Calculated properties

Crystal, System, Functional, Remark, 0 K thermochemical threshold energy [eV]
process GaH2(PH3)(g) + e⁻ → GaH(PH3)(g) + H⁺(g) + 2e⁻, -, PBE0-D3(BJ)//ωB97X-D3(BJ), not checked against measurements, 15.56
gas-phase dissociative electron attachment e⁻ + Ga(acac) → Ga + acac⁻, acac: acetylacetonato, B2GP-PLYP-D3(BJ)//ωB97X-D3(BJ), not checked against measurements, 1.67
Cl-loss channel forming AlHF⁻ in DEA to gaseous AlHFCl, -, PBE0-D3(BJ)//ωB97X-D3(BJ), not checked against measurements, 3.73
gas-phase EI fragmentation IrI(CO)3 + e⁻ → [Ir(CO)3]⁺ + I + 2e⁻, -, B2GP-PLYP-D3(BJ)//ωB97X-D3(BJ), not checked against measurements, 10.84
gas-phase electron-impact dissociative ionization GaCl3(NH3) + e⁻ → NH3⁺ + GaCl3 + 2e⁻, -, ωB97M-V//ωB97X-D3(BJ), not checked against measurements, 11.41
the gas-phase dissociative electron attachment e⁻ + Ru(C2Me2)(CO)4 → Ru(CO)4⁻ + MeC≡CMe, C2Me2: 2-butyne, ωB97M-V//ωB97X-D3(BJ), not checked against measurements, -0.60
reaction CH2SH(g) + e⁻ → CH2⁺(g) + SH⁻(g) + e⁻, parent molecule: sulfanylmethyl radical, r2SCAN-D4//ωB97X-D3(BJ), not checked against measurements, 12.14
gas-phase dissociative ionization e⁻ + Ge(NMe2) → Ge + NMe2⁺ + 2 e⁻, -, CCSD(T)//ωB97X-D3(BJ), "not checked against measurements; an atom's spin-orbit lowering may be too small; a ground state's spin is unsure; the ion is taken intact, though it has a lower isomer", 12.18
the gas-phase ion-pair formation e⁻ + Sb(NH2)3 → Sb(NH2)2⁺ + NH2⁻ + e⁻, -, B2GP-PLYP-D3(BJ)//ωB97X-D3(BJ), not checked against measurements, 8.62
gas-phase dissociative ionization e⁻ + SiMe3(NEtMe) → SiMe3⁺ + NEtMe + 2 e⁻, -, r2SCAN-D4//ωB97X-D3(BJ), not checked against measurements, 9.95
gas-phase dissociative electron attachment e⁻ + VO(OiPr)2 → VO(OiPr)⁻ + OiPr, -, r2SCAN-D4//ωB97X-D3(BJ), not checked against measurements, 3.20
F⁻ + Si(NH2)3⁺ ion-pair channel of gas-phase SiF(NH2)3 under electron impact, -, ωB97M-V//ωB97X-D3(BJ), not checked against measurements, 8.98
gas-phase EI fragmentation C2F5CN + e⁻ → [CF3CFCN]⁺ + F + 2e⁻, parent molecule: pentafluoropropionitrile, r2SCAN-D4//ωB97X-D3(BJ), -, 14.58
dissociative ionization channel Fe(allyl)(g) + e⁻ → Fe⁺(g) + allyl(g) + 2 e⁻, -, B2GP-PLYP-D3(BJ)//ωB97X-D3(BJ), not checked against measurements; a ground state's spin is unsure, 8.91
the gas-phase dissociative electron attachment e⁻ + WI3 → WI2 + I⁻, -, PBE0-D3(BJ)//ωB97X-D3(BJ), not checked against measurements, 0.13
the gas-phase ion-pair formation e⁻ + SiMe2(vinyl) → SiMe(vinyl)⁺ + CH3⁻ + e⁻, -, B2GP-PLYP-D3(BJ)//ωB97X-D3(BJ), not checked against measurements, 10.24
H⁻ + CF3CH2CH2⁺ ion-pair channel of gas-phase CF3CH2CH3 under electron impact, "parent molecule: 1,1,1-trifluoropropane", r2SCAN-D4//ωB97X-D3(BJ), not checked against measurements, 12.36
the gas-phase dissociative electron attachment e⁻ + Zr(OiPr)3 → Zr(OiPr)2⁻ + OiPr, -, r2SCAN-D4//ωB97X-D3(BJ), not checked against measurements, 4.58
the gas-phase dissociative ionization e⁻ + SiCl2(NEtMe) → SiCl(NEtMe)⁺ + Cl + 2 e⁻, -, PBE0-D3(BJ)//ωB97X-D3(BJ), not checked against measurements, 11.08
reaction C2F3Cl(g) + e⁻ → CFCl⁺(g) + CF2⁻(g) + e⁻, parent molecule: chlorotrifluoroethylene, CCSD(T)//ωB97X-D3(BJ), not checked against measurements, 13.47
the gas-phase dissociative ionization e⁻ + GaBrI → GaBr + I⁺ + 2 e⁻, -, ωB97M-V//ωB97X-D3(BJ), not checked against measurements, 11.14
gas-phase electron-impact dissociative ionization CoCl(OH) + e⁻ → OH⁺ + CoCl + 2e⁻, -, CCSD(T)//ωB97X-D3(BJ), not checked against measurements; spin-contaminated, 17.33
gas-phase dissociative ionization e⁻ + TiCpCl → TiCl + Cp⁺ + 2 e⁻, -, B2GP-PLYP-D3(BJ)//ωB97X-D3(BJ), not checked against measurements, 12.90
gas-phase ion-pair formation e⁻ + InH2(NMe3) → InH(NMe3)⁺ + H⁻ + e⁻, -, PBE0-D3(BJ)//ωB97X-D3(BJ), not checked against measurements, 7.65
gas-phase dissociative electron attachment e⁻ + TiPhCl3 → TiPhCl2 + Cl⁻, -, r2SCAN-D4//ωB97X-D3(BJ), not checked against measurements, 0.88
gas-phase DEA pathway of Mo(CO)(NO) with Mo(CO)⁻ as the ionic fragment and NO as the neutral fragment, -, ωB97M-V//ωB97X-D3(BJ), not checked against measurements; a ground state's spin is unsure; spin-contaminated, 1.68
gas-phase dissociative electron attachment e⁻ + ZnCl(OPh) → ZnCl + OPh⁻, -, ωB97M-V//ωB97X-D3(BJ), not checked against measurements, 0.68
gas-phase DEA pathway of SnH3(CF3) with SnH3⁻ as the ionic fragment and CF3 as the neutral fragment, -, PBE0-D3(BJ)//ωB97X-D3(BJ), not checked against measurements, 0.86
the gas-phase dissociative electron attachment e⁻ + SeHPh → SePh⁻ + H, -, PBE0-D3(BJ)//ωB97X-D3(BJ), not checked against measurements, 0.78
gas-phase dissociative ionization e⁻ + AsCl2(OEt) → AsCl(OEt)⁺ + Cl + 2 e⁻, -, PBE0-D3(BJ)//ωB97X-D3(BJ), not checked against measurements, 11.05
the gas-phase dissociative electron attachment e⁻ + SiH2Br2 → SiH2Br⁻ + Br, -, ωB97M-V//ωB97X-D3(BJ), not checked against measurements, 1.84
Br-loss channel forming RuCl2⁻ in DEA to gaseous RuCl2Br, -, r2SCAN-D4//ωB97X-D3(BJ), not checked against measurements, -0.13